Compound; Space group; Case; Theory; Remark; Heat of formation [eV/atom]
Pb3Ge6C; R3m; -; PET-OMAD-S (machine-learned potential); -; 0.38
HfAg2S2Se; C2/m; -; PET-OMAD-S (machine-learned potential); -; -0.73
CoAsO4; P2/m; -; mBEEF; doubtful: it includes the strain energy of another functional's geometry; -1.39
AlIr5; P4/mmm; -; DFT-PBEsol; -; 0.13
Bi2Sr2S7; Imma; -; DFT-r2SCAN; -; -0.84
Ag2Sr2SeTeF2; Cmm2; -; DFT-PBEsol; -; -2.00
La12Sn3Al; P4/mmm; -; DFT (LDA); doubtful: it includes the strain energy of another functional's geometry; -0.42
Zr3PtS8; P-3m1; -; r²SCAN+D3(BJ); -; -1.52
NiAuS2; P2/c; -; optPBE-vdW; doubtful: it includes the strain energy of another functional's geometry; -0.28
Zr6CuZn; Pm-3; -; DFT-r2SCAN; -; -0.06
Cd6HgS3Se4; R3m; -; vdW-DF; doubtful: it includes the strain energy of another functional's geometry; -0.51
PtRu4V5; P4/mmm; -; LAK; doubtful: it includes the strain energy of another functional's geometry; -0.37
Hf3S4SeTe; P3m1; -; r²SCAN-L; doubtful: it includes the strain energy of another functional's geometry; -1.57
InFeY3; Pm-3m; -; r²SCAN-L; doubtful: it includes the strain energy of another functional's geometry; -0.01
Pb2Cd5Se7; R3m; -; DFT-HSE06; doubtful: it includes the strain energy of another functional's geometry; -0.63
ordered GaTe0.625Se0.375; Pm; Pm ordered phase, 53% dissimilar pairs; PBEsol+D3(BJ); doubtful: it includes the strain energy of another functional's geometry; -0.34